Simulation summary

Formula, Space group, Case, Theory, Result
GeSi7, Amm2, +0.5% uniaxial strain along [001], PBEsol, largest Ge–ligand distance in the first coordination shell 2.398 angstrom; mean ε_trans -0.140 %
RuPdNi2Ge4, Pm, +0.5% equibiaxial strain in (001), r2SCAN, largest Ge–ligand distance in the first coordination shell 2.884 angstrom; lattice strain Δd/d_0 of the (001) planes -0.507 %
Ti4Si3Ge, P2/m, -1% equibiaxial strain in (001), PBE, largest Ge–ligand distance in the first coordination shell 3.015 angstrom; lattice strain Δd/d_0 of the (001) planes 0.927 %
Na2CoGeO4, Pmn21, +2% biaxial strain in the (100) plane, PBEsol, largest Ge–ligand distance in the first coordination shell 1.797 angstrom; lattice strain Δd/d_0 of the (100) planes -1.196 %
Si4GeSn3, Cmm2, +1.6% equibiaxial strain in (001), r2SCAN, largest Ge–ligand distance in the first coordination shell 2.645 angstrom; lattice strain Δd/d_0 of the (001) planes -1.296 %
SnGeSi2O8, P1, -1.5% equibiaxial strain in (001), r2SCAN, largest Ge–ligand distance in the first coordination shell 1.754 angstrom; lattice strain Δd/d_0 of the (001) planes 0.620 %
GeSi3O8, C2, uniaxially strained by -1% along [010], PBEsol, largest Ge–ligand distance in the first coordination shell 1.743 angstrom; mean ε_trans 0.022 %
Ge3SiO8, Cmmm, +1% equibiaxial strain in (001), r2SCAN, largest Ge–ligand distance in the first coordination shell 1.939 angstrom; lattice strain Δd/d_0 of the (001) planes -0.554 %